Simulation summary

We ran r2SCAN+rVV10 on F-43m ZnSe(110) on Pmc21 InGaN2(100) [wurtzite (11-20)], fit 2 and found that its interface separation energy is 0.801 J/m^2, its minimum distance across the interface d_min is 1.91 Å and its interface dipole potential is 0.945 eV.
We ran r2SCAN+rVV10 on Zr(0001)/Sr-terminated SrHfO₃(101) and found that its interfacial distance is 2.57 Å.
We ran r2SCAN+rVV10 with HSE06 band edges on Fm-3m NaCl(100) on I-42m Ag2ZnSnS4(001) and found that its valence band offset (film relative to the substrate) is -2.44 eV and its conduction band offset (film relative to the substrate) is 2.92 eV.
When C2/m Ni3Sn4(100) on P63mc BeO(10-10) is calculated with r2SCAN+rVV10 with HSE06 band edges (remark: this method failed a lab check: a barrier's change between two metals on one substrate), the Ec − EF at the interface is 4.84 eV and the EF − Ev at the interface is 4.75 eV.
We ran DFT-r2SCAN on Fe₅Co₄B₂ [I4₁/amd] (remark: the magnetic order is undecided) and found that its magnetization M is 1.86 Bohr magnetons per atom.
When MgNb₂O₄ [Pnnm] is calculated with DFT-PBEsol, the bulk modulus K is 174 GPa.
We ran r2SCAN+rVV10 on orthorhombic CoB(001) grown on orthorhombic Zn₂SnO₄(101) [spinel (111)] (remark: this method failed a lab check: work of separation) and found that its interface separation energy is 2.34 J/m^2.
We ran r2SCAN+rVV10 with HSE06 band edges on cubic CsPbCl₃(100) with a rhombohedral Cs₂O(10-14) overlayer and found that its valence band offset (film relative to the substrate) is 0.559 eV and its conduction band offset (film relative to the substrate) is 1.27 eV.
We ran r2SCAN+rVV10 on Fm-3m NaBr(100) on C2/m As2Te3(100) and found that its interface separation energy is 0.182 J/m^2, its minimum distance across the interface d_min is 3.23 Å and its interface dipole potential is -0.0440 eV.
We ran r2SCAN+rVV10 on trigonal SnSe₂(0001) grown on tetragonal SrTiN₂(001) and found that its interface separation energy is 0.631 J/m^2, its minimum distance across the interface d_min is 3.15 Å and its interface dipole potential is 2.58 eV.
We ran r2SCAN+rVV10 with HSE06 band edges on R-3m Sr2NBr(0001) on P63/mmc MoSe2(0001) and found that its valence band offset (film relative to the substrate) is -0.484 eV and its conduction band offset (film relative to the substrate) is 0.993 eV.
We ran r2SCAN+rVV10 with HSE06 band edges on hexagonal WSe₂(0001) with an antifluorite Li₂O(111) overlayer and found that its valence band offset (film relative to the substrate) is -0.587 eV and its conduction band offset (film relative to the substrate) is 4.66 eV.
We ran r2SCAN+rVV10 with HSE06 band edges on tetragonal Rb₂HgO₂(110) with a cubic BaF₂(111) overlayer and found that its valence band offset (film relative to the substrate) is -3.58 eV and its conduction band offset (film relative to the substrate) is 1.86 eV.
When hexagonal TaB₂(0001) grown on hexagonal AlN(0001)A is calculated with r2SCAN+rVV10, the minimum distance across the interface d_min is 2.07 Å and the interface dipole potential is -0.00778 eV.
When HfRu₂PtIn₂ [P4/mmm] is calculated with DFT-r2SCAN, the enthalpy of formation is -0.53 eV per atom.
When the CaZr₀.₅Sn₀.₅O₃/CaZrO₃ heterojunction grown on SrTiO₃(001) is calculated with a dielectric-dependent hybrid + SOC (remark: this method failed a lab check: barrier for electrons), the conduction band offset (second layer relative to the first layer) is -0.380 eV.
When Tl2SrO4 [Pnma] is calculated with DFT-r2SCAN, the magnetization M is 0.00 Bohr magnetons per atom.
We ran r2SCAN+rVV10 with HSE06 band edges on cubic GaSb(110) with a cubic BaSe(100) overlayer and found that its valence band offset (film relative to the substrate) is -1.37 eV and its conduction band offset (film relative to the substrate) is 0.685 eV.
We ran r2SCAN+rVV10 with HSE06 band edges on a fcc Ni(110)/cubic CdSe(110) stack (remark: this method failed a lab check: a barrier's change between two metals on one substrate) and found that its Ec − EF at the interface is -0.268 eV and its EF − Ev at the interface is 1.66 eV.
We ran r2SCAN+rVV10 with HSE06 band edges on P63mc GaN(10-10) on Fm-3m RbI(110), fit 3 and found that its valence band offset (film relative to the substrate) is 0.733 eV and its conduction band offset (film relative to the substrate) is -0.673 eV.
When the NaTa₀.₂₅Nb₀.₇₅O₃/SrTiO₃ heterojunction grown on La₀.₅Y₀.₅Ga₀.₂₅Sc₀.₇₅O₃(001) is calculated with a dielectric-dependent hybrid + SOC (remark: this method failed a lab check: barrier for electrons), the conduction band offset (second layer relative to the first layer) is 0.314 eV.
When Hf₈Ga₄N(100) [P4/mmm] is calculated with DFT-r2SCAN, the γ_surf is 1.72 J/m^2.
We ran r2SCAN+rVV10 with HSE06 band edges on rock-salt NaI(110) with a cubic Li₃Sb(110) overlayer, lattice match 3 and found that its valence band offset (film relative to the substrate) is 3.22 eV and its conduction band offset (film relative to the substrate) is -0.217 eV.
We ran HSE06 with r2SCAN's spin-orbit shift on a WSSe/PtSSe heterobilayer and found that its theoretical band gap of the bottom layer is 2.11 eV and its theoretical band gap of the top layer is 1.90 eV.
When TaVCr [P4122] is calculated with DFT-PBEsol, the magnetization M is 0.00 Bohr magnetons per atom.
When orthorhombic ZnGeN₂(010) grown on orthorhombic InGaN₂(010) [wurtzite (10-10)] is calculated with r2SCAN+rVV10, the interface separation energy is 2.09 J/m^2, the minimum distance across the interface d_min is 1.90 Å and the interface dipole potential is 0.398 eV.
When rhombohedral Al₂O₃(01-12) with an orthorhombic ScAlN₂(010) [wurtzite (10-10)] overlayer is calculated with r2SCAN+rVV10 with HSE06 band edges, the valence band offset (film relative to the substrate) is 1.92 eV and the conduction band offset (film relative to the substrate) is -2.07 eV.
We ran HSE06 + SOC on the GaN/AlGaN (50% Al) heterojunction grown on ZnO(10−10) (remark: this method failed a lab check: barrier for holes) and found that its valence band offset (first layer relative to the second layer) is 0.262 eV.
When orthorhombic BiInO₃(110) grown on monoclinic NdSe₂(100) is calculated with r2SCAN+rVV10, the interface separation energy is 0.677 J/m^2, the minimum distance across the interface d_min is 2.27 Å and the interface dipole potential is -1.61 eV.
We ran r2SCAN+rVV10 with HSE06 band edges on a monoclinic HfTe₃(001)/monoclinic HfO₂(111) stack (remark: this method failed a lab check: a barrier's change between two metals on one substrate) and found that its Ec − EF at the interface is 3.29 eV and its EF − Ev at the interface is 2.38 eV.
We ran r2SCAN+rVV10 on Fm-3m AgBr(110) on P21/c HfO2(10-1) and found that its interface separation energy is 0.736 J/m^2, its minimum distance across the interface d_min is 2.20 Å and its interface dipole potential is 0.333 eV.
We ran r2SCAN+rVV10 on Fm-3m LaS(100) on Fm-3m HfN(100), fit 2 and found that its interface separation energy is 1.09 J/m^2, its minimum distance across the interface d_min is 2.82 Å and its CPD is -0.157 eV.